Computed values

* monoclinic BiAlS<sub>3</sub> (#8): r2SCAN+rVV10 calculated difference between the minimum direct gap and the fundamental band gap of the freestanding monolayer 0.18 eV, IP of the freestanding monolayer 6.18 eV, vacuum level offset ΔE<sub>vac</sub> between the two sides of an isolated layer 0.63 eV, calculated band gap increase from bulk to freestanding monolayer 0.20 eV, areal magnetization of an isolated monolayer 0 μB per nm²
* monoclinic UO<sub>2</sub>(SO<sub>4</sub>) (#12): r2SCAN+rVV10 calculated difference between the minimum direct gap and the fundamental band gap of the freestanding monolayer 0.00 eV, IP of the freestanding monolayer 8.90 eV, vacuum level offset ΔE<sub>vac</sub> between the two sides of an isolated layer 0.00 eV, calculated band gap increase from bulk to freestanding monolayer 0.22 eV, areal magnetization of an isolated monolayer 0 μB per nm²
* orthorhombic PbBi<sub>2</sub>O<sub>4</sub> (#27): optB86b-vdW calculated difference between the minimum direct gap and the fundamental band gap of the freestanding monolayer 0.00 eV, IP of the freestanding monolayer 4.77 eV, vacuum level offset ΔE<sub>vac</sub> between the two sides of an isolated layer 0.00 eV, calculated band gap increase from bulk to freestanding monolayer 0.16 eV, areal magnetization of an isolated monolayer 0 μB per nm²
* hexagonal Bi<sub>2</sub>S<sub>3</sub> (#186): r2SCAN+rVV10 calculated difference between the minimum direct gap and the fundamental band gap of the freestanding monolayer 0.35 eV, IP of the freestanding monolayer 6.65 eV, vacuum level offset ΔE<sub>vac</sub> between the two sides of an isolated layer 0.00 eV, calculated band gap increase from bulk to freestanding monolayer 0.39 eV, areal magnetization of an isolated monolayer 0 μB per nm²